{"compound": "solid Ga(hfac)(Me)2", "system": "ordered model of a disordered molecular solid, space group I41/a, 8 formula units in the primitive cell, assumed isostructural with the indium analog", "method": "r2SCAN+rVV10//rev-vdW-DF2", "remark": "the same calculation in rev-vdW-DF2 missed its lab check on differences between like compounds", "sublimation enthalpy at 298 K [kJ/mol]": 76.5}
{"compound": "α-Al2O3", "space_group": "R-3c", "system": "In-for-Al substitution (In_Al), overall spin moment 1 μB when the defect charge is +1, 0 μB when it is 0", "method": "DD-r2SCAN", "transition level above valence band (+1/0) [eV]": 1.19, "transition level below conduction band (+1/0) [eV]": 8.95}
{"compound": "fluorinated monoclinic HfO2(-111) surface with 18.3 F atoms per nm²", "system": "recoil ejection of HfF from the surface, outward normal kick, whole HfF moiety with shared ligands, anchored by 4 Hf-O, 3 Hf-F and 1 F-Hf bonds, Hf 2.72 Å below the highest atom, 1.31 nm² cell, 0 K", "method": "PBEsol on r2SCAN geometries", "remark": "not checked against measurements", "frozen-atom removal energy (to take neutral HfF far away with every atom frozen) [eV]": 19.55}
{"compound": "MoP", "space_group": "P-6m2", "system": "freestanding 1.13 nm thick membrane with (11-20) surface orientation, made, slab of 7 atomic layers, ordered Cl adlayer (5.6 atoms/nm²) on the top surface, 300 K, transport along [1-100]", "method": "RPBE on rescaled r2SCAN geometries", "remark": "not checked against measurements; functionals differ widely on its moments; the adsorbed atoms are so close that they probably repel and overlap", "ballistic conductance per width (Fermi level shifted by -0.2 eV) [G₀/nm]": 3.68, "ballistic conductance per width (Fermi level shifted by -0.1 eV) [G₀/nm]": 3.67, "ballistic conductance per width (Fermi level shifted by +0.1 eV) [G₀/nm]": 4.16, "ballistic conductance per width (Fermi level shifted by +0.2 eV) [G₀/nm]": 4.14}
{"compound": "product complex of the gas-phase protolysis Co(acac)2 + HI → Co(acac)I + Hacac", "system": "quartet; Hacac: acetylacetone (enol), acac: acetylacetonate", "method": "PW6B95-D3(BJ)//ωB97X-D3(BJ)", "remark": "not checked against measurements", "enthalpy at 298 K relative to the separated reactants [kJ/mol]": -68.0}
{"compound": "NiSi", "space_group": "Pnma", "system": "Bi-for-Ni substitution (Bi_Ni)", "method": "RPBE on r2SCAN geometries", "remark": "not checked against measurements", "solution energy (against bulk Bi and bulk Ni) [eV]": 5.96}
{"compound": "vapour-phase ligand metathesis Pt(CH3)2(1,5-C8H12) + SiH(CH3)3 → PtH(CH3)(1,5-C8H12) + Si(CH3)4", "system": "cod: 1,5-cyclooctadiene", "method": "PBE0-D3(BJ)//ωB97X-D3(BJ)", "remark": "not checked against measurements; part of the path wasn't followed, so the barrier may be higher", "transition-state enthalpy at 298 K (relative to the separated reactants, singlet path, step 1 of 2) [kJ/mol]": 58.1}
{"compound": "amorphous In-Ga-Zn oxide (In:Ga:Zn = 1:4:1)", "system": "O atom (bonded to 3 Ga; 3.62 Å from the defect) at interstitial H (charge +1; as a hydroxyl; nearest metals Ga at 2.3 Å, Ga at 2.4 Å, Ga at 2.7 Å, Ga at 3.0 Å and Ga at 3.0 Å)", "method": "HSE06 on r2SCAN geometries", "remark": "such values missed their lab check; a learned potential made the glass", "quadrupole coupling C_Q of ¹⁷O [MHz]": 4.87}
{"compound": "gaseous AlH2(NMe3)", "system": "name: dihydrido(trimethylamine)aluminium", "method": "G0W0@ωB97X-D3(BJ)//ωB97X-D3(BJ)", "remark": "not checked against measurements", "binding energy of occupied level 13 (counted from the highest, with levels of like energy grouped) [eV]": 21.0, "binding energy of occupied level 14 (counted from the highest, with levels of like energy grouped) [eV]": 24.0, "binding energy of occupied level 15 (counted from the highest, with levels of like energy grouped) [eV]": 30.0}
{"compound": "amorphous In-Ga-Zn oxide (In:Ga:Zn = 2:1:2)", "system": "O atom (bonded to 1 In, 1 Ga and 2 Zn; 3.04 Å from the defect) at an O vacancy holding one H (charge +1; as H on metal; the missing O was bonded to 2 In and 1 Ga; nearest metals In at 2.0 Å, Ga at 2.0 Å, In at 2.1 Å, Ga at 3.2 Å and Zn at 3.6 Å)", "method": "HSE06 on r2SCAN geometries", "remark": "such values missed their lab check; a learned potential made the glass; includes a lasting rearrangement of the glass; the sign means little, as η is near 1", "quadrupole coupling C_Q of ¹⁷O [MHz]": 2.37}
{"compound": "single Cu adatom on monolayer h-BN under 1.5% of biaxial tension", "method": "transition-state theory on HSE06//r2SCAN+rVV10 with r2SCAN+rVV10's prefactor", "remark": "the same calculation in r2SCAN+rVV10 missed its lab check on barriers; only a scale, as the barrier is under 3 kT", "rate per path of hopping in the easiest direction (25 °C) [s⁻¹]": 1e+11, "rate per path of hopping in the easiest direction (100 °C) [s⁻¹]": 1.8e+11, "rate per path of hopping in the easiest direction (250 °C) [s⁻¹]": 3.5e+11, "rate per path of hopping in the easiest direction (400 °C) [s⁻¹]": 5e+11}
{"compound": "α-cristobalite SiO2(101) with 4.9 single silanols per nm²", "system": "band of the O-H stretch of weakly hydrogen-bonded OH bonded to Si (one mode per cell) at the reacting site after the step O-SiMe3* + Sn(NMe2)4 → O-Sn(NMe2)3* + SiMe3(NMe2) (earlier: SiMe3(NMe2) binds at O-H and loses NMe2 as HNMe2), 1.6 nm² cell", "method": "PBEsol", "remark": "the product may have lower forms", "mean length of the stretching bonds [Å]": 0.984}
{"compound": "nitrogen diffusion from below toward the Ru(10-10) surface", "system": "initial state: most stable site 2.15–4.3 Å deep, final state: most stable subsurface site down to 2.15 Å, moving atom: the most weakly adsorbed of 7 N per cell (10.1 nm⁻²), others remain adsorbed", "method": "RPBE on rescaled rev-vdW-DF2 geometries", "remark": "not checked against measurements; the saddle leads to a state with another adatom moved", "overall barrier (without zero-point energy) [eV]": 0.93}
{"compound": "OH-terminated m-ZrO2(-111) (4.5 bridging OH nm⁻²)", "system": "Cl atom (in C10H10ClHf; bonded to Hf; accepting an H bond from O) of reacted HfCp2Cl2 (split into C10H10ClHf (on O) and Cl (on Zr)), θ = 0.75 nm⁻²", "method": "r2SCAN ΔSCF on r2SCAN+rVV10 geometries", "remark": "its lab check passed, but had no case like this; other products may be lower", "core-level Cl 2p3/2 binding energy (from the vacuum level of the adsorbate-free surface, calibrated to one measured line) [eV]": 203.72}
{"compound": "Sn on Ti sites of the (011) twin boundary in the C54 polymorph of TiSi2", "system": "areal solute density 0.88 atoms/nm², lattice parameters ordered a < b < c", "method": "PBEsol", "remark": "not checked against measurements", "segregation energy from the same sort of site in bulk TiSi2 (negative if bound) (most stable site) [eV]": -0.86}
{"compound": "isolated Cl adatom on clean wurtzite ZnO(10-10)", "method": "r2SCAN+rVV10", "remark": "this method missed its lab check on barriers; may depend on the cell and k-mesh", "hopping diffusion barrier in the easiest direction [eV]": 0.314, "hopping diffusion barrier in the second easiest direction [eV]": 1.115}
{"compound": "AuAl2", "space_group": "Fm-3m", "system": "P at an interstitial site (P_i), P kicks out one Au and occupies its site, P2 partial pressure of 1 bar, neglecting compound formation", "method": "r2SCAN+rVV10 on rescaled r2SCAN geometries", "remark": "not checked against measurements; the lowest interstitial has a host atom off its site, which may take a high barrier to reach; in the undisturbed crystal it would dissolve less, bind to vacancies more strongly and perhaps move faster", "log10 of the solubility in P atoms per host atom (100 °C)": -11.2, "log10 of the solubility in P atoms per host atom (400 °C)": -7.9, "log10 of the solubility in P atoms per host atom (800 °C)": -6.3}
{"compound": "GaN", "space_group": "P63mc", "system": "recoiling N atom, wurtzite structure, bonded to 4 Ga, 192-atom cell at 0 K, kicked about 3° off the line of one of its bonds, towards that neighbour, 3° from pointing at a bonded neighbour, 71° from the c axis, on a line that passes 0.1 Å from the Ga atom 1.9 Å ahead, one trajectory after a recoil of 29.7 eV", "method": "r2SCAN molecular dynamics", "distance of the struck atom from its site (at 25.94 fs) [Å]": 1.63, "distance of the struck atom from its site (at 39 fs) [Å]": 2.57, "distance of the struck atom from its site (at 58.17 fs) [Å]": 3.32, "distance of the struck atom from its site (at 88.88 fs) [Å]": 4.27, "distance of the struck atom from its site (at 132.32 fs) [Å]": 4.23, "distance of the struck atom from its site (at 195.67 fs) [Å]": 4.48}
{"compound": "hexagonal La2O3", "system": "Mn at an interstitial site (Mn_i)", "method": "HSE06", "remark": "a lower state may be missing; less sure for a partly filled d or f shell; r2SCAN misplaces the host's 4f levels; the host's gap may be too narrow; this method missed its lab check", "transition level above valence band (+4/+3) [eV]": 1.08, "transition level below conduction band (+4/+3) [eV]": 4.15, "transition level above valence band (+3/+2) [eV]": 1.90, "transition level below conduction band (+3/+2) [eV]": 3.34, "transition level above valence band (+2/+1) [eV]": 4.08, "transition level below conduction band (+2/+1) [eV]": 1.16}
{"compound": "RuSi", "space_group": "Pm-3m", "system": "biaxial tension, ε_xx = ε_yy, σ_zz = 0, z ⊥ (111)", "method": "r2SCAN", "remark": "past the first instability in r2SCAN", "strain energy (at 6% biaxial strain) [meV/atom]": 90.2, "strain energy (at 8% biaxial strain) [meV/atom]": 158.7, "strain energy (at 10% biaxial strain) [meV/atom]": 242.7, "strain energy (at 12% biaxial strain) [meV/atom]": 339.2, "strain energy (at 14% biaxial strain) [meV/atom]": 445.5, "strain energy (at 16% biaxial strain) [meV/atom]": 559.2}
{"compound": "solid Y(hmds)(C10H9)2 (C10H9 has SMILES Cc1cc2cccc[c-]2c1)", "system": "molecular crystal, space group P21/c, 4 formula units per primitive cell, hypothetical packing copied from the Gd analogue", "method": "rev-vdW-DF2", "mean Y-N bond length [Å]": 2.213, "mean Y-C bond length [Å]": 2.678, "shortest intermolecular H-H contact [Å]": 2.04, "shortest intermolecular C-H contact [Å]": 2.80, "shortest intermolecular C-C contact [Å]": 3.42}
{"compound": "uncovered amorphous InGaZnO4 surface", "system": "one impact of a neutral 25 eV Ar atom, polar angle 0°, aim offset 0.1 Å from the middle of the largest open gap between the top atoms, incoming line 1.13 Å from O (1.8 Å below top) and 1.83 Å from Zn (2.4 Å below top), 0 K substrate, depths below the host's highest atom, negative above it", "method": "r2SCAN molecular dynamics", "remark": "one trajectory, not a mean; a learned potential made the glass", "distance from the projectile to its nearest atom (at 43.9 fs) [Å]": 1.96, "distance from the projectile to its nearest atom (at 53 fs) [Å]": 2.27, "distance from the projectile to its nearest atom (at 74.9 fs) [Å]": 1.89, "distance from the projectile to its nearest atom (at 110.2 fs) [Å]": 2.73, "distance from the projectile to its nearest atom (at 193.8 fs) [Å]": 3.01, "distance from the projectile to its nearest atom (at 298 fs) [Å]": 3.28}
{"compound": "interstitial hydrogen close to the interface of o-Hf0.5Zr0.5O2(100) with amorphous Al2O3", "system": "interface 2, 0.2 Å deep in orthorhombic Hf0.5Zr0.5O2, binds 1 O when in charge state +1 and 1 Al when in charge state -1", "method": "HSE06", "remark": "one site in one model; its depth differs with its charge", "net spin moment (charge state -1) [μB]": 0.00, "length of the H atom's shortest bond, to Al (charge state -1) [Å]": 1.704, "intrinsic atomic orbital (IAO) charge of the H atom (charge state -1) [e]": -0.30}
{"compound": "CoH(PF3)4* fragmentation step giving CoH(PF3)3* + PF3* on a CoSi2(110) slab with an Co/Si mixed termination", "method": "r2SCAN+rVV10//rev-vdW-DF2", "remark": "this method puts whole depositions too far uphill", "reaction energy (each species adsorbed separately) [eV]": -2.77}
{"compound": "O2* dissociation to 2 O* on CH2CHCH2/Rh(211) at a coverage of 2.8 CH2CHCH2/nm²", "system": "supercell area of 1.07 nm²", "method": "r2SCAN+rVV10//rev-vdW-DF2", "remark": "the same calculation in rev-vdW-DF2 missed its lab check on clean surfaces' barriers; any barrier to entering the layer is left out; the slab's lower magnetic state isn't used", "energy of the transition state relative to the gas-phase reactant [eV]": -1.50}
{"compound": "polar o-phase (Pca21) Hf0.5Zr0.5O2 (001) film with 6 layers of metal ions and vacuum on both sides", "system": "polar axis c, Hf and Zr in alternate planes, with 1 × (3 O replaced by 2 N) on each face per 26 Å² cell, faces named by its polarization as cut", "method": "r2SCAN+rVV10", "remark": "not checked against measurements; the film left that phase as it relaxed, and what it became depends on the search", "excess stress per face along the cell's 5.04 Å edge (positive if tensile) [N/m]": -4.40, "excess stress per face perpendicular to the cell's 5.04 Å edge (positive if tensile) [N/m]": 0.61, "magnitude of the shear excess stress per face along the cell's 5.04 Å edge [N/m]": 0.93}
{"compound": "gas-phase dissociative ionization e⁻ + HfEt(NMe2) → HfEt + NMe2⁺ (rearranged) + 2 e⁻", "method": "PBE0-D3(BJ)//ωB97X-D3(BJ)", "remark": "not checked against measurements; the spin-orbit correction may lower a closed shell slightly too much", "thermochemical threshold energy at 0 K [eV]": 9.79}
{"compound": "the second intermediate in the aqueous oxidation of the Si-Sb bond of SiH2(OH)-SbH2 (a cluster model of antimony-doped silicon) by H2O2 with F⁻", "system": "3 further explicit waters, etchant at 1 mol/L, its parts already together, multistep oxidation; at this point: with the bond broken and a new group on the center", "method": "B3LYP-D4/C-PCM", "Si-Sb distance (bond to the leaving group) [Å]": 4.092}
{"compound": "amorphous In2O3", "system": "In atom (bonded to 5 O and 1 H; to 6 O without the defect; 1.96 Å from the defect) at an O vacancy with one H 3.3 Å away (charge -1; as H on metal; the missing O was bonded to 3 In; the metals nearest to the vacant site are In at 1.4 Å, In at 1.9 Å, In at 2.3 Å, In at 3.1 Å and In at 3.8 Å)", "method": "r2SCAN", "remark": "not checked against measurements; a learned potential made the glass; metals trap two of the electrons, and in HSE06 such forms are almost never as stable as charge +1; without the cell's charged background, about 0.2 eV higher per unit of positive charge; with the core hole its sign may differ", "initial-state In 1s binding-energy shift (relative to its element's mean in the defect-free film) [eV]": 0.29, "initial-state In 1s binding-energy shift (relative to the same atom without the defect) [eV]": 0.27}
{"compound": "the Si adatom on Si-terminated C40 VSi2(10-10)", "system": "top atoms shifted to the lowest form found in the cut's own cell", "method": "PBEsol", "remark": "not checked against measurements; its lowest form is Si vacancy plus 2 × Si adatom; this form of the face wouldn't be stable in equilibrium", "effective formation energy (against the bulk, stoichiometric crystal at 300 °C) [eV]": -0.20}
{"compound": "near-interface Si dangling bond with two O and one Si back-bonds at SiO2 on Si(111)", "system": "1.4 Å into the amorphous SiO2 from interface 1, total charge 0, reaction: Si• + H2O → Si-OH + H", "method": "HISS", "remark": "one path at one site in one model; the bonds that change differ from those named; the released atom ends up bonded, not free; an end point may not be fully relaxed; only one step of a longer route, starting from an intermediate; not checked against measurements", "energy of the transition state relative to the neutral dangling bond alone and H2O in the gas [eV]": -0.26}
{"compound": "2H-MoSe2 (P63/mmc) with 6.25% of the Se atoms replaced by S (2.0×10²¹ cm⁻³)", "system": "layered bulk, periodic dopants (q = 0), undoped r2SCAN+rVV10 cell, w/o SOC", "method": "HSE06 on r2SCAN+rVV10 geometries", "remark": "not checked against measurements", "shift of the valence band edge on doping (aligned at the host's cores) [eV]": 0.012, "spectral weight kept by the valence band edge [%]": 100, "share of the valence band edge on S [%]": 2.3, "shift of the conduction band edge on doping (aligned at the host's cores) [eV]": 0.017, "spectral weight kept by the conduction band edge [%]": 95, "share of the conduction band edge on S [%]": 1.0}